Formula; System; Method; Remark; Activation energy from the adsorbed reactant [eV]
reaction Me-amd* → CH3NC(CH3)NCH2* + H* on the Co(0001) surface; Me-amd: N,N'-dimethylacetamidinate; rev-vdW-DF2; this method missed its lab check; 0.61